First-principles data

Mg2InSbO6 (space group R3, rhombohedral), at 300 K; DFT-r2SCAN; κph ∥ a 11 W/(m·K); κL along b 11 W/(m·K); lattice part of the thermal conductivity along c 12 W/(m·K)